compound, case, theory, remark, ⁶⁷Zn NMR quadrupolar coupling parameter C_Q [MHz]
amorphous InGaZnO4 of low density (4.75 g/cm³), "Zn atom (bonded to 4 O; 3.18 Å from the defect) at an O vacancy holding one H (charge -1; as H on metal; the missing O was bonded to 1 Ga and 3 Zn; nearest metals Ga at 1.7 Å, Zn at 1.8 Å, Zn at 2.1 Å, Ga at 3.7 Å and In at 3.7 Å)", LAK on r2SCAN geometries, "such values missed their lab check; a learned potential made the glass; it may ionize in a larger cell; metals trap two of the electrons, and in HSE06 such forms are almost never as stable as charge +1", 28.4